DFT results

With hybrid DFT (HSE06), we obtain for the (100) surface of BaAu3Ge (space group I4mm) (11.9 Å film) (remark: doubtful: it includes the strain energy of another functional's geometry) a surface formation energy of 0.65 J m-2.
As measured, Pt (phase not stated) has a mean surface energy of 2.28 J/m² (at melting point). Calculations on a (10$\bar{1}$0) slab of hexagonal Pt (space group P6$_{3}$/mmc) (9.5 Å slab) with DFT (r2SCAN) yield a surface formation energy of 1.37 J m-2.
With DFT (PBEsol), we obtain for the (11-20) surface of YNiAl4Ge2 (space group R-3m) (10.2 Å film) a surface formation energy of 1.41 J m-2.
With r2SCAN+rVV10, we obtain for a (110) slab of monoclinic PtNiZn$_{3}$ intermetallic (space group C2/c) (8.2 Å slab) a surface formation energy of 1.79 J m-2.
Calculations on a (001) slab of tetragonal zirconium tantalum nitride Zr$_{4}$TaN$_{4}$ (space group I4/m) (4.6 Å slab) with hybrid DFT (HSE06) (remark: doubtful: it includes the strain energy of another functional's geometry) yield a surface formation energy of 1.70 J m-2.
With LAK, we obtain for a (10$\bar{1}$0) slab of trigonal scandium silver selenide ScAgSe$_{2}$ (space group P$\bar{3}$m1) (16.7 Å slab) (remark: doubtful: it includes the strain energy of another functional's geometry) a surface formation energy of 0.54 J m-2.
With DFT (PBEsol), we obtain for the (100) surface of GdOs2Si2 (space group I4/mmm) (8.3 Å film) a surface formation energy of 2.58 J m-2.
Calculations on the (010) surface of Ca4AgCuN2 (space group Amm2) (5.3 Å film) with DFT (r2SCAN) yield a surface formation energy of 1.18 J m-2.
With Stillinger-Weber (force field), we obtain for a (010) slab of orthorhombic Hg$_{3}$SeTe$_{2}$ (space group Imm2) (20.3 Å slab) a surface formation energy of 0.44 J m-2.
With DFT (r2SCAN), we obtain for the (010) surface of Pd5Te (space group Cmmm) (11.5 Å film) a surface formation energy of 1.59 J m-2.
With DFT-LDA, we obtain for a (110) slab of tetragonal Pd$_{8}$In intermetallic (space group I4/mmm) (11.8 Å slab) (remark: doubtful: it includes the strain energy of another functional's geometry) a surface formation energy of 2.18 J m-2.
Calculations on a (110) slab of monoclinic MgZnSi$_{2}$O$_{6}$ (space group C2/c) (12.9 Å slab) with HSE12 (remark: doubtful: it includes the strain energy of another functional's geometry) yield a surface formation energy of 0.94 J m-2.
Calculations on a (010) slab of monoclinic Rh$_{5}$Cu intermetallic (space group C2/m) (3.8 Å slab) with HISS (remark: doubtful: it includes the strain energy of another functional's geometry) yield a surface formation energy of 2.40 J m-2.
With optB88-vdW, we obtain for a (010) slab of orthorhombic W$_{3}$Mo$_{2}$ intermetallic (space group Fmmm) (8.9 Å slab) (remark: doubtful: it includes the strain energy of another functional's geometry) a surface formation energy of 3.25 J m-2.
Calculations on the (010) surface of MgBe2Te3 (space group Cc) (18.9 Å film) with mBEEF (remark: doubtful: it includes the strain energy of another functional's geometry) yield a surface formation energy of 0.38 J m-2.
Calculations on a (100) slab of triclinic FrGaSSe (space group P$\bar{1}$) (5.5 Å slab) with DFT (PBEsol) yield a surface formation energy of 0.34 J m-2.